DFT results

[r2SCAN meta-GGA] GeBi2Sb2S7 in P3m1 (remark: doubtful: it includes the strain energy of another functional's geometry): ΔEf = -0.29 eV atom⁻¹
[HSE06 hybrid DFT] MoSn₂Se₆ in C2/m, No. 12: largest local magnetic moment (spin contribution) = 1.661 Bohr magnetons
[HSE06@PBE] AgInI₂ in I4/mcm, No. 140, -1% isotropic strain within the (110) plane: calculated direct gap Eg,dir = 1.195 eV
[HSE06@PBE] cubic strontium stannate, at a pressure of 7.5 GPa: calculated band gap = 3.33 eV [lab value: SrSnO3 (perovskite, Pnma) at ambient pressure: optical gap 4.06 eV]
[AM05] GeSn₂N₄ in P2₁/m, No. 11, under +1.8% shear between [100] and [010]: CBM effective mass = 0.14 m_e
[DFT-LDA] InGaAl₄N₆ in Cm, No. 8: CBM effective mass = 0.27 m_e
[HSE06@PBE] germanium monosulfide (GeS) in P6₃mc, No. 186: calculated band gap = 1.41 eV [lab value: GeS (Pnma): band gap 1.65 eV]
[r2SCAN meta-GGA] CdSnO₂ in P2₁/m, No. 11, at a pressure of 4 GPa: distance from oxygen to the furthest atom in its first coordination sphere = 2.393 Å, dilatation ΔV/V = -5.858 %
[GGA-PBEsol] Sn₅C₃ in P4̄3m, No. 215: B0 = 90 GPa
[GGA-PBEsol] LiZnPSe₄ in I4̄, No. 82, lattice fixed to that of LiZnPS₄: softest optical mode frequency at q = 0 (negative if unstable) = 56.35 cm^-1
[DFT-LDA] InGa₂As₂Bi in P3m1, No. 156 (remark: doubtful: it includes the strain energy of another functional's geometry): ΔEf = -0.13 eV atom⁻¹
[SevenNet-0 (machine-learned potential)] sodium lanthanum titanate (NaLaTi₂O₆) in Fm3̄m, No. 225: G_Hill = 93.02 GPa, Young's modulus (Voigt–Reuss–Hill average) = 237.3 GPa, elastic tensor component C11 = 318.4 GPa, elastic tensor component C12 = 105.3 GPa, elastic tensor component C44 = 84.96 GPa, polycrystalline Poisson's ratio ν (Hill average) = 0.276